r2SCAN meta-GGA predicts that a neutral C interstitial defect in Sc$_{2}$ZrNiCu$_{2}$Al$_{3}$ (space group Amm2) (calculated in a cell of 36 atoms) has a largest shift of a host atom of 0.166 Å.

r2SCAN meta-GGA predicts that the (100) surface plane of scandium tantalate (ScTaO$_{4}$) (space group Pmn2$_{1}$) (slab thickness = 5.9 Å) has an ionization energy of 7.24 eV.

r2SCAN meta-GGA predicts that ZnCd5Se3S3 (space group Pm) (remark: doubtful: it includes the strain energy of another functional's geometry) has a formation energy of -0.80 eV/atom.

r²SCAN+SOC gives CaIr$_{2}$RhAl$_{4}$ (10$\bar{1}$0) (space group R$\bar{3}$m) (slab thickness = 6.1 Å) (remark: doubtful: it includes the strain energy of another functional's geometry) a surface energy of 1.64 J/m2.

HSE06 hybrid DFT gives a (100) film of AgBS2 (about 13 Å thick (on the ordered crystal's own axes), with O for the outermost S) a calculated band gap of 2.38 eV.

PET-MAD-S 1.6 (machine-learned potential) predicts that the (110) surface plane of caesium borohydride (CsBH$_{4}$) (space group F$\bar{4}$3m) (slab thickness = 12.8 Å) has a surface energy of 0.21 J/m2.

DFT-LDA gives a Zn-on-Ga substitution (site 1 of 3) in InGa$_{5}$P$_{4}$As$_{2}$ (space group C222) (substitution level 1/10) (remark: doubtful: it includes the strain energy of another functional's geometry) a substitution energy of 0.75 eV.

DFT-LDA predicts that Sc$_{6}$SiSe$_{5}$ (space group C2/m) (remark: doubtful: it includes the strain energy of another functional's geometry) has a formation energy of -1.66 eV/atom.